crystal & system & theory & remark & formation energy for E$_{F}$ in the middle of the band gap [eV] \\
\hline
pyrope (Mg$_{3}$Al$_{2}$Si$_{3}$O$_{12}$) & B atom occupying a Si lattice site, in the growth regime where the defect forms most readily & r2SCAN with HSE06 band edges & further charges may be stable & 0.70 \\